DFT results

## Ni5RuMoTa in Pmm2, #25
BLYP results
density of states within about 0.2 eV of the Fermi energy: 1.165 states/eV per atom